Simulation summary

Crystal & Symmetry & Case & Theory & Remark & Result \\
\hline
amorphous phase of In-Ga-Zn-O with 1:2:1 cation stoichiometry & - & Ga atom (bonded to 4 O; to 5 O without the defect; 2.17 Å from the defect) at an O vacancy holding one H (charge +1; as H on metal; the missing O was bonded to 1 In and 2 Ga; nearest metals Ga at 1.8 Å, In at 1.9 Å, Ga at 2.2 Å, Ga at 3.6 Å and Ga at 3.7 Å) & r2SCAN meta-GGA & such values missed their lab check; a learned potential made the glass; includes a lasting rearrangement of the glass & ⁷¹Ga NMR quadrupolar coupling parameter C_Q -14.6 MHz; quadrupolar asymmetry parameter η$_{Q}$ 0.70 \\
O vacancy near the interface of monoclinic HfO$_{2}$(001) on amorphous SiO$_{2}$ & - & 0.8 Å into the monoclinic HfO2 from interface 2, total charge +1, reaction: H in the O vacancy → the vacancy + H on a nearby anion & HISS + transition-state theory with a kT/h prefactor & one path at one site in one model; not checked against measurements & log10(k$_{f}$/s⁻¹) with zero-point energy correction at 125 °C -18.6; log10(k$_{f}$/s⁻¹) with zero-point energy correction at 400 °C -5.5; log10(k$_{reverse}$ [s⁻¹]) at 125 °C, incl. ZPE 8.2; log10(k$_{reverse}$ [s⁻¹]) at 400 °C, incl. ZPE 10.4 \\
single Pd adatom on α-cristobalite SiO2(101) with 4.9 single silanols per nm² & - & prior to any reaction with the substrate & r²SCAN+rVV10 & this method missed its lab check & energy gain on adsorption of an isolated atom, E(slab) + E(free atom) − E(adatom/slab) 1.46 eV \\
H/Si(111) (initially one H atop each surface Si) with 7.8 × 10¹⁴ cm⁻² of the H replaced by Br & - & recoil ejection of Br from the surface, Br knocked outward at 0° to the surface normal, no atom higher, 1 Br-Si bond to the substrate, 1.15 nm² supercell at 0 K & r²SCAN molecular dynamics & this method missed its lab check on differences between elements' cohesive energies; from the kinematics of one elastic head-on hit from behind, so not a sputtering threshold & He ion energy at which the maximum energy transfer equals the threshold recoil energy 25.2 eV; Ne ion energy at which the maximum energy transfer equals the threshold recoil energy 7.12 eV; Ar ion energy at which the maximum energy transfer equals the threshold recoil energy 5.16 eV; Kr ion energy at which the maximum energy transfer equals the threshold recoil energy 4.59 eV; Xe ion energy at which the maximum energy transfer equals the threshold recoil energy 4.87 eV; minimum incident electron energy to transfer the threshold recoil energy 146 keV \\
clean TiN(100) surface & - & bis(ethylcyclopentadienyl)ruthenium adsorbed on a full inhibitor layer of butylphosphonic acid (bound by BuPO3H2 → PC4H10O3* + ½ H2; 5.6 per nm²), less one molecule per cell,, 1.78 nm² supercell & optB88-vdW//r²SCAN+rVV10 & not checked against measurements & molecular ΔE$_{ads}$ (negative for binding) -0.80 eV \\
F_i in a-Ga$_{2}$O$_{3}$ & - & site where it relaxes to a fluoride ion in charge state -1, F coordinated to two Ga atoms at 2.00 and 2.14 Å, E$_{F}$ at the CBM, relative to ½F$_{2}$ & HSE06 (relaxed in HSE06) & a learned potential made the glass; not checked against measurements; one site in one model & energy of formation for charge state -1 -4.02 eV \\
gaseous TiHF2⁺ & - & singlet, cation of: difluorohydridotitanium & ωB97X-D3(BJ) & - & Ti Hirshfeld charge 1.22 e; H Hirshfeld charge -0.01 e; Hirshfeld charge q(F) per atom -0.10 e \\
Ta(HCl)NCl$_{3}$* → TaNCl$_{3}$* + HCl* on the N-terminated ε-TaN(10$\bar{1}$1) surface & - & - & RPBE//rev-vdW-DF2 & the barrier may be far too high, as the path may not begin at the reactant's lowest pose; no saddle, as the path falls straight to the products; a reactant or product has no intact minimum; further bonds break past the saddle & barrier along the proposed path, relative to the adsorbed reactant 0.77 eV \\
AlN(0001) with a mixed termination of 75% Al–NH$_{2}$ and 25% Al–NH$_{3}$, after Cl replaces 3.0 × 10¹⁴ NH$_{2}$ per cm² & - & removal of one surface atom as AlCl3(g), 1.00 nm² surface cell & HSE06//r²SCAN+rVV10 & not checked against measurements; an upper bound; the polar slab has an unscreened field & lowest removal energy found among the sites, with any ligands supplied by the surface 6.66 eV \\
antipolar orthorhombic (Pbca) Hf$_{0.5}$Zr$_{0.5}$O$_{2}$ doped with 12.5 cat.% Lu, charge-compensated by oxygen vacancies on 3.12% of the O sites & - & cell and ions relaxed to zero stress, single Hf$_{14}$Zr$_{14}$Lu$_{4}$O$_{62}$ SQS cell & r2SCAN meta-GGA & not checked against measurements & shortest axis of the pseudocubic unit cell 5.074 angstrom; intermediate axis length of the pseudocubic unit cell 5.121 angstrom; longest pseudocubic lattice parameter 5.244 angstrom \\
CH$_{2}$NCH on the Si-terminated (111) surface of CoSi$_{2}$ & - & - & rev-vdW-DF2 & - & shortest C–Si bond length between adsorbate and surface 1.88 angstrom; shortest N–Co bond length between adsorbate and surface 1.95 angstrom; d_C–H of the adsorbed species 1.10 angstrom; maximum C–N bond distance in the adsorbate 1.44 angstrom \\
m-zirconia & - & $\mathrm{Fe_{Zr}}$ defect, charge 0, spin 2, about C1 symmetry, nucleus: Zr with 7 O at 2.04 to 2.27 Å, 3.15 Å from the atom with the most spin & DD-PBE0 on HSE06 geometries & the ground state is unsure & net spin within the atom's Voronoi cell 0.002 electrons \\
[In(C$_{2}$H$_{3}$O$_{3}$)(H$_{2}$O)$_{4}$]²⁺(aq) & - & octahedral, singlet, ligand bound by 1 alcohol OH and 1 carboxyl O, protonated at coordinated alcohol O; ligand, in any protonation state: glycolate & B3LYP-D4/C-PCM with no outer waters & - & maximum harmonic vibrational wavenumber 3789 cm⁻¹ \\
non-crystalline InGaZnO$_{4}$ & - & Ga atom (bonded to 4 O; 3.47 Å from the defect) at an O vacancy holding two H (charge 0; as two H on metals; the missing O was bonded to 3 In and 1 Ga; nearest metals Ga at 1.7 Å, In at 2.1 Å, In at 2.3 Å, In at 2.6 Å and Zn at 3.4 Å) & r2SCAN meta-GGA & such values missed their lab check; a learned potential made the glass & ⁷¹Ga NMR quadrupolar coupling parameter C_Q 25.6 MHz; quadrupolar asymmetry parameter η$_{Q}$ 0.57 \\
Ru(0001)-p(2×2)-O (θ = 1/4, hcp sites) & - & O atom (bonded to C, and to Ru of the surface) of intact adsorbed acetone, areal coverage of 0.99 per square nanometer & RPBE ΔSCF on r²SCAN+rVV10 geometries & - & Fermi-referenced O 1s XPS binding energy calibrated to a single measured peak 531.84 eV \\
unsupported 6-cation-layer HfO$_{2}$ (001) slab cleaved from the monoclinic P21/c phase & - & biaxially strained by +1.5%, no adsorbates & r²SCAN+rVV10 & not checked against measurements & interlayer spacing between cation layers 1 and 2 (numbered from the surface, averaged over both faces) 2.600 angstrom; interlayer spacing between cation layers 2 and 3 (numbered from the surface, averaged over both faces) 2.588 angstrom; interlayer spacing between cation layers 3 and 4 (numbered from the surface, averaged over both faces) 2.581 angstrom \\
BCl$_{3}$ adsorbed on monolayer WS$_{2}$ (freestanding) & - & non-dissociative adsorption, θ = 0.72 nm⁻² & r²SCAN+rVV10 & - & substrate deformation energy E$_{def}$,sub 0.00 eV; adsorbate strain energy (distortion/interaction analysis) 0.00 eV; interaction energy (E$_{int}$) of the distorted fragments, adsorbate and surface -0.36 eV; non-local van der Waals contribution to the adsorption energy -0.27 eV; change in zero-point vibrational energy on adsorption 0.01 eV; highest harmonic wavenumber of the adsorbate 943 cm⁻¹ \\
an isolated pair of neutral F and Mg atoms & - & lowest electronic state found, relative to the separate atoms & scalar-relativistic PBE0 & not checked against measurements & pair potential V(r) at r = 0.4 Å 539.8 eV; pair potential V(r) at r = 0.45 Å 387.6 eV; pair potential V(r) at r = 0.5 Å 285.0 eV; pair potential V(r) at r = 0.6 Å 165.6 eV; pair potential V(r) at r = 0.7 Å 106.1 eV; pair potential V(r) at r = 0.8 Å 72.77 eV \\
wurtzite AlN co-doped with Zn (16.7% of cation sites) and Ge (16.7% of cation sites) & - & cell and ions relaxed to zero stress, single Al$_{32}$Zn$_{8}$Ge$_{8}$N$_{48}$ SQS cell & r²SCAN+rVV10 & this method missed its lab check & electromechanical coupling coefficient k_t² 3.6 % \\
gas-phase electron-impact dissociative ionization e + SF$_{5}$ → SF$_{4}$⁺ + F + 2e & - & - & ωB97M-V//ωB97X-D3(BJ) & not checked against measurements & thermochemical threshold E$_{th}$(0 K) 13.33 eV \\
amorphous phase of In-Ga-Zn-O with 10:1:1 cation stoichiometry & - & O atom (neighbours Zn at 1.98 Å (which has 4 O), In at 2.17 Å (5 O), In at 2.19 Å (5 O), In at 2.47 Å (6 O); 2.48 Å from the defect) at interstitial H (charge 0; as H on metal; nearest metals Zn at 1.7 Å, In at 2.2 Å, In at 2.8 Å, In at 3.0 Å and Ga at 3.2 Å) & LAK on r²SCAN geometries & a learned potential made the glass; the structure isn't a minimum in HSE06; this form is never the stable one in HSE06 & integrated s spin density within the atom's PAW sphere 0.004 electrons; l = 1 projected spin population in the atom's PAW augmentation sphere 0.104 electrons \\
Cl-covered Si(001)-2×1 & - & neutral S atom on Si's site, 2.36 nm² surface cell & HSE06-D3(BJ)//r²SCAN+rVV10 & r2SCAN+rVV10 missed its lab check & layer-9-to-layer-3 segregation energy, inter-row position, negative values favour segregation 0.18 eV; segregation energy from layer 9 to layer 4 (between dimer rows), negative if favorable 0.08 eV; energy change on moving the atom from the ninth to the fourth layer, beneath a dimer row -0.13 eV; E$_{seg}$, 9th → 6th layer (negative if favorable) -0.02 eV \\
CN_ads on molybdenum (111) & - & - & rev-vdW-DF2 & this method missed its lab check & formation energy w.r.t. CH$_{4}$(g) + NH$_{3}$(g) + H$_{2}$(g) 0.59 eV \\
zinc-blende Si$_{0.5}$Ge$_{0.5}$ & F$\bar{4}$3m & $\mathrm{Si_{i}}$ defect, ordered compound, not a random alloy, M$_{tot}$(q = +2) = 0 μB, M$_{tot}$(q = +1) = 1 μB & HISS & it has rearranged away from the named sites; one charge is never the lowest (negative U); one vibration describes it poorly; such values missed their lab check & dimensionless Huang–Rhys coupling constant S for the defect relaxing in charge state +2 from its charge +1 geometry 47; effective phonon energy ħΩ in charge state +2, along the +2/+1 configuration coordinate 21 meV; dimensionless Huang–Rhys coupling constant S for the defect relaxing in charge state +1 from its charge +2 geometry 8.5; effective phonon energy ħΩ in charge state +1, along the +2/+1 configuration coordinate 12 meV \\